{"compound": "clean Si(111)-2×2 with adatoms", "system": "reaction PH2C(CH3)3(g) → PHC(CH3)3* + H* (dissociative adsorption; PHC(CH3)3 goes to the Si rest atom and H to the Si adatom) at an adatom and the nearest rest atom (bare Si and bare Si), 1.54 nm² cell", "method": "transition-state theory on rev-vdW-DF2//r²SCAN+rVV10", "remark": "r2SCAN+rVV10 missed its lab check on barriers; the path was followed in a higher electronic state; the surface has already gained unpaired spins", "log10 of the rate constant of crossing the barrier in s⁻¹ (from the adsorbed state, 400 °C)": 12.1, "log10 of the rate constant of crossing the barrier in s⁻¹ (from the adsorbed state, 600 °C)": 12.3, "log10 of the rate constant of crossing the barrier in s⁻¹ (from the adsorbed state, 800 °C)": 12.4, "log10 of the rate constant of crossing the barrier in s⁻¹ (from the adsorbed state, 1000 °C)": 12.5}
{"compound": "Ge(100)-(2×1)-H with singly H-terminated dimer atoms", "system": "reaction Ge-H* + Zr(NMe2)4 → Ge-NMe2* + ZrH(NMe2)3 (ligand's swap with surface hydrogen), periodic surface cell, 1.28 nm²", "method": "transition-state theory on r²SCAN+rVV10", "remark": "not checked against measurements; the products lie above the transition state", "log10 of the rate constant of crossing the barrier in s⁻¹ (from the adsorbed state, 100 °C)": 2.4, "log10 of the rate constant of crossing the barrier in s⁻¹ (from the adsorbed state, 200 °C)": 4.3, "log10 of the rate constant of crossing the barrier in s⁻¹ (from the adsorbed state, 300 °C)": 5.6, "log10 of the rate constant of crossing the barrier in s⁻¹ (from the adsorbed state, 400 °C)": 6.5}
{"compound": "low-cristobalite SiO2(101) with 4.9 single silanol groups per square nanometre", "system": "reaction O-VO(OiPr)2* + H2O → O-VO(OH)(OiPr)* + iPrOH (co-reactant's ligand exchange; following O-H* + VO(OiPr)3 → O-VO(OiPr)2* + iPrOH; the grafted V is bonded to one O of the surface), periodic surface cell, 1.63 nm²", "method": "transition-state theory on ωB97M-V//r²SCAN+rVV10", "remark": "r2SCAN+rVV10 missed its lab check on barriers; the products lie above the transition state; the reference surface relaxed to a lower form", "log10 of the rate constant of crossing the barrier in s⁻¹ (from the adsorbed state, 300 °C)": 5.3, "log10 of the rate constant of crossing the barrier in s⁻¹ (from the adsorbed state, 400 °C)": 6.2}
{"compound": "hydroxylated MgO(111) (bridging OH coverage 13.1 nm⁻²)", "system": "reaction O-H* + TiCl4 → O-TiCl3* + HCl (first ligand exchange), periodic surface cell, 0.91 nm²", "method": "transition-state theory on HSE06-D3(BJ)//r²SCAN+rVV10", "remark": "r2SCAN+rVV10 missed its lab check on barriers; a lower path may exist; the path was followed in a higher electronic state; the saddle may be that of another motion", "log10 of the rate constant of crossing the barrier in s⁻¹ (from an intermediate, 100 °C)": 8.4, "log10 of the rate constant of crossing the barrier in s⁻¹ (from an intermediate, 200 °C)": 9.2, "log10 of the rate constant of crossing the barrier in s⁻¹ (from an intermediate, 300 °C)": 9.7, "log10 of the rate constant of crossing the barrier in s⁻¹ (from an intermediate, 400 °C)": 10.0}
{"compound": "adsorbate-free Au(111)", "system": "reaction SiH4 → SiH3* + H* (dissociative adsorption), periodic surface cell, 1.16 nm²", "method": "transition-state theory on rev-vdW-DF2//r²SCAN+rVV10", "remark": "r2SCAN+rVV10 missed its lab check on barriers", "log10 of the rate constant of crossing the barrier in s⁻¹ (from the adsorbed state, 300 °C)": 7.5, "log10 of the rate constant of crossing the barrier in s⁻¹ (from the adsorbed state, 400 °C)": 8.1}
{"compound": "amorphous InGaZnO4 surface bearing 6.9 OH groups per nm²", "system": "reaction O-H* + O-Ta(NtBu)(NEt2)2* → (O)2Ta(NtBu)(NEt2)* + HNEt2 (later ligand exchange; following O-H* + Ta(NtBu)(NEt2)3 → O-Ta(NtBu)(NEt2)2* + HNEt2; the grafted Ta is bonded to two O of the surface), periodic surface cell, 1.16 nm²", "method": "transition-state theory on rev-vdW-DF2//r²SCAN+rVV10", "remark": "r2SCAN+rVV10 missed its lab check on barriers; a higher saddle may lie on the way; a lower path may exist; one patch of a glass that a learned potential made; the products lie above the transition state", "log10 of the rate constant of crossing the barrier in s⁻¹ (100 °C)": 1.6, "log10 of the rate constant of crossing the barrier in s⁻¹ (200 °C)": 3.8, "log10 of the rate constant of crossing the barrier in s⁻¹ (300 °C)": 5.3, "log10 of the rate constant of crossing the barrier in s⁻¹ (400 °C)": 6.3}
{"compound": "bare Pt(111)", "system": "reaction ZnEt* → Zn* + Et* (further dissociation; following ZnEt2 → ZnEt* + Et*; the grafted Zn is bonded to three Pt of the surface), 1.07 nm² cell", "method": "transition-state theory on r²SCAN+rVV10", "remark": "not checked against measurements; its electronic state is in doubt", "log10 of the rate constant of crossing the barrier in s⁻¹ (100 °C)": 4.0, "log10 of the rate constant of crossing the barrier in s⁻¹ (200 °C)": 5.7, "log10 of the rate constant of crossing the barrier in s⁻¹ (300 °C)": 6.8, "log10 of the rate constant of crossing the barrier in s⁻¹ (400 °C)": 7.6}
{"compound": "NH2/NH-terminated β-Si3N4(0001) (6.0 and 6.0 nm⁻², respectively)", "system": "reaction N-H* + PO(OMe)3 → N-PO(OMe)2* + MeOH (first ligand exchange), slab area 1.50 nm² per cell", "method": "transition-state theory on rev-vdW-DF2//r²SCAN+rVV10", "remark": "r2SCAN+rVV10 missed its lab check on barriers", "log10 of the rate constant of crossing the barrier in s⁻¹ (from the adsorbed state, 100 °C)": -7.8, "log10 of the rate constant of crossing the barrier in s⁻¹ (from the adsorbed state, 200 °C)": -3.6, "log10 of the rate constant of crossing the barrier in s⁻¹ (from the adsorbed state, 300 °C)": -0.9, "log10 of the rate constant of crossing the barrier in s⁻¹ (from the adsorbed state, 400 °C)": 1.0}
{"compound": "hydroxylated α-Al2O3(0001) with 15.3 bridging OH/nm²", "system": "reaction O-AlMe(OiPr)* + H2O2 → O-Al(OMe)(OiPr)* + H2O (oxidant's insertion; following O-H* + AlMe2(OiPr) → O-AlMe(OiPr)* + CH4; the grafted Al is bonded to one O and one OH of the surface), periodic surface cell, 1.37 nm²", "method": "transition-state theory on HSE06-D3(BJ)//r²SCAN+rVV10", "remark": "not checked against measurements", "log10 of the rate constant of crossing the barrier in s⁻¹ (from the adsorbed state, 400 °C)": 5.3}
{"compound": "adsorbate-free Pd(111)", "system": "reaction H2O → OH* + H* (dissociative adsorption), periodic surface cell, 1.05 nm²", "method": "transition-state theory on r²SCAN+rVV10", "remark": "this method missed its lab check on barriers; r2SCAN+rVV10's magnetism here may be an artefact", "log10 of the rate constant of crossing the barrier in s⁻¹ (from the adsorbed state, 300 °C)": 3.0, "log10 of the rate constant of crossing the barrier in s⁻¹ (from the adsorbed state, 400 °C)": 4.3}
{"compound": "hydroxylated m-HfO2(001) surface with 7.6 nm⁻² of bridging OH", "system": "reaction O-AlEt2* + H2O → O-AlEt(OH)* + C2H6 (co-reactant's ligand exchange; following O-H* + AlEt3 → O-AlEt2* + C2H6; the grafted Al is bonded to two O of the surface), slab area 1.06 nm² per cell", "method": "transition-state theory on HSE06-D3(BJ)//r²SCAN+rVV10", "remark": "r2SCAN+rVV10 missed its lab check on barriers; the barrier may be largely the molecule's release from another site", "log10 of the rate constant of crossing the barrier in s⁻¹ (from the adsorbed state, 400 °C)": 6.5}
{"compound": "otherwise adsorbate-free GaSb(110) surface", "system": "reaction SH* → S* + H* (decomposition of an adsorbed fragment; the group's H moves to a surface Sb atom that is three or more bonds from its site, and its S atom bonds to a surface Sb atom that is bonded to its site) at two bonded surface atoms (Ga-SH and Sb-H), periodic surface cell, 1.58 nm²", "method": "transition-state theory on r²SCAN+rVV10", "remark": "this method missed its lab check on barriers", "log10 of the rate constant of crossing the barrier in s⁻¹ (400 °C)": -1.2, "log10 of the rate constant of crossing the barrier in s⁻¹ (550 °C)": 1.2, "log10 of the rate constant of crossing the barrier in s⁻¹ (700 °C)": 3.0}
{"compound": "bare RuO2(110)", "system": "etch step *OH + *OH → *O + H2O(g) (H2O forming from OH and a neighbouring OH; once the site has reacted with 2 HBr), 1.18 nm² cell", "method": "transition-state theory on r²SCAN+rVV10", "remark": "not checked against measurements; r2SCAN+rVV10's magnetism here may be an artefact; the initial surface may have a lower form; the products lie above the transition state", "log10 of the rate constant of crossing the barrier in s⁻¹ (25 °C)": -23.0, "log10 of the rate constant of crossing the barrier in s⁻¹ (250 °C)": -7.1, "log10 of the rate constant of crossing the barrier in s⁻¹ (600 °C)": 1.3}
{"compound": "otherwise adsorbate-free InN(10-10) surface", "system": "reaction CH3* → CH2* + H* (decomposition of an adsorbed fragment; the group's H moves to a surface N atom that is three or more bonds from its site, and its C atom bonds to a surface In atom that is two bonds from its site) at two bonded surface atoms (In-CH3 and N-H), periodic surface cell, 1.61 nm²", "method": "transition-state theory on rev-vdW-DF2//r²SCAN+rVV10", "remark": "r2SCAN+rVV10 missed its lab check on barriers; its electronic state is in doubt; the path was followed in a higher electronic state", "log10 of the rate constant of crossing the barrier in s⁻¹ (400 °C)": 4.5, "log10 of the rate constant of crossing the barrier in s⁻¹ (550 °C)": 5.9, "log10 of the rate constant of crossing the barrier in s⁻¹ (700 °C)": 6.9}
{"compound": "AlN(10-10) with OH and H coadsorbed on all surface Al and N sites, respectively (one per site)", "system": "reaction O-H* + AlMe3 → O-AlMe2* + CH4 (first ligand exchange), slab area 0.93 nm² per cell", "method": "transition-state theory on HSE06-D3(BJ)//r²SCAN+rVV10", "remark": "r2SCAN+rVV10 missed its lab check on barriers", "log10 of the rate constant of crossing the barrier in s⁻¹ (from the adsorbed state, 100 °C)": 4.3, "log10 of the rate constant of crossing the barrier in s⁻¹ (from the adsorbed state, 200 °C)": 6.1, "log10 of the rate constant of crossing the barrier in s⁻¹ (from the adsorbed state, 300 °C)": 7.2, "log10 of the rate constant of crossing the barrier in s⁻¹ (from the adsorbed state, 400 °C)": 8.1}
{"compound": "clean IrO2(110)", "system": "etch step *OH + *OH → *O + H2O(g) (H2O forming from OH and a neighbouring OH; once the site has reacted with 2 HBr), 1.20 nm^2 surface supercell", "method": "transition-state theory on RPBE//r²SCAN+rVV10", "remark": "not checked against measurements; the initial surface may have a lower form; the products lie above the transition state", "log10 of the rate constant of crossing the barrier in s⁻¹ (25 °C)": -23.2, "log10 of the rate constant of crossing the barrier in s⁻¹ (250 °C)": -7.2, "log10 of the rate constant of crossing the barrier in s⁻¹ (600 °C)": 1.4}
{"compound": "H-terminated Si0.5Ge0.5(100)-(2×1) with one H per dimer atom", "system": "etch step (*Ge)SiH3 + *Ge-H → *Ge + *Ge + SiH4(g) (SiH4 leaving, with a neighbour's H; once the site has reacted with 2 H2), scission of the 2.39 Å bond at the Si with starting bonds Si-H 1.48, 1.48, 1.49 Å and Si-Ge 2.39 Å, in-plane cell area 1.22 nm²", "method": "transition-state theory on RPBE//r²SCAN+rVV10", "remark": "r2SCAN+rVV10 missed its lab check on barriers; one random arrangement of the alloy", "log10 of the rate constant of crossing the barrier in s⁻¹ (25 °C)": -5.5, "log10 of the rate constant of crossing the barrier in s⁻¹ (250 °C)": 2.9, "log10 of the rate constant of crossing the barrier in s⁻¹ (600 °C)": 7.4}
{"compound": "W(110) with 0.9×10¹⁴ I/cm² on its terrace", "system": "etch step *W + *I → WI(g) (the W is an adatom, and takes I from the terrace), 1.13 nm^2 surface supercell", "method": "transition-state theory on RPBE//r²SCAN+rVV10", "remark": "not checked against measurements; a higher saddle may lie on the way; the products lie above the transition state; the saddle may be that of another motion", "log10 of the rate constant of crossing the barrier in s⁻¹ (25 °C)": 5.5, "log10 of the rate constant of crossing the barrier in s⁻¹ (250 °C)": 8.5, "log10 of the rate constant of crossing the barrier in s⁻¹ (600 °C)": 10.0}
{"compound": "hydroxylated anatase TiO2(001) with 4.7 terminal OH/nm²", "system": "reaction O-Ti(OtBu)3* + H2O → O-Ti(OH)(OtBu)2* + tBuOH (co-reactant's ligand exchange; following O-H* + Ti(OtBu)4 → O-Ti(OtBu)3* + tBuOH; the grafted Ti is bonded to one O and one OH of the surface), periodic surface cell, 1.28 nm²", "method": "transition-state theory on ωB97M-V//r²SCAN+rVV10", "remark": "r2SCAN+rVV10 missed its lab check on barriers; the products lie above the transition state", "log10 of the rate constant of crossing the barrier in s⁻¹ (from the adsorbed state, 300 °C)": 9.3, "log10 of the rate constant of crossing the barrier in s⁻¹ (from the adsorbed state, 400 °C)": 9.8}